We ran HISS on a Re_Si center in beta-Si₃N₄ (net spin moment: 1 μB for charge -2, 0 μB for charge -3) (remark: one charge is never the lowest (negative U)) and found that its mass-weighted displacement ΔQ between charge states -2 and -3 is 2.91 amu^½ Å and its maximum ionic displacement between the -2 and -3 charge states is 0.41 Å. We ran HSE06 hybrid DFT on an Au_Hf center in m-HfO₂ (total spin moment of 0 μB in the +1 charge state and 1 μB in the 0 charge state, with a metastable structure in the 0 charge state) (remark: one charge is never the lowest (negative U)) and found that its mass-weighted displacement ΔQ between charge states +1 and 0 is 2.25 amu^½ Å and its maximum ionic displacement between the +1 and 0 charge states is 0.25 Å.